Simulation summary

formula; system; method; Cl-Al separation at the saddle point (bond formed in the reaction) [Å]; Si-F separation at the saddle point (bond formed in the reaction) [Å]; Si-Cl separation at the saddle point (bond broken in the reaction) [Å]; F-Al distance at the transition state, a bond that the reaction breaks, shorter of two [Å]; F-Al interatomic distance at the saddle point, longer of two bonds the reaction breaks [Å]; lower bound on ν‡, the imaginary frequency at the saddle point [cm^-1]
fluorinated α-Al2O3(0001) with 15.3 F/nm²; ligand transfer F* + SiFCl3 → Cl* + SiF2Cl2, which hands Cl to a top Al atom (originally bonded to 3 O and 3 F), surface area of 1.37 nm² per cell; r2SCAN+rVV10; 2.29; 1.75; 2.67; 2.01; 2.52; 140